Computed values

When AgSn (P-3m1) is calculated with PBEsol (remark: without LO-TO splitting), the highest-frequency Γ mode without LO–TO splitting is 152 1/cm.

We ran PBEsol on Zr2VCN2 (P3m1) (remark: without LO-TO splitting) and found that its highest-frequency Γ mode without LO–TO splitting is 616 1/cm.